Calculated properties

RPBE on rescaled rev-vdW-DF2 geometries run on Ga_Ni defect 1.4 Å beneath the Al-terminated (100) surface of NiAl (remark: the same calculation in rev-vdW-DF2 missed its lab check on pure metals; run without spin, though it may be magnetic; metastable, as the impurity lies over 1 eV lower away from the site; reference state: run without spin, though it may be magnetic) finished: segregation energy (from the like site 4.3 Å deep, negative if this site is favored) = -0.16 eV